## orthorhombic bismuth fluoride, (100) facet, 9.8 Å slab
GGA-PBEsol results
ionization potential: 7.71 eV

## tetragonal Hf₂ZrCN₂ [I4mm]
SevenNet-0 (machine-learned potential) results
energy of formation: -1.54 eV per atom

## tetragonal AgTeSe₂ [I4/mmm]
GGA-PBEsol results
volume: 22.5 Å³ per atom

## orthorhombic VNbO₄ [Pmma]
r²SCAN results
density of states within about 0.4 eV of the Fermi level: 0.169 states/eV per atom
spin polarisation near the Fermi level: 85.48 %
largest spin moment on one atom: 1.612 μB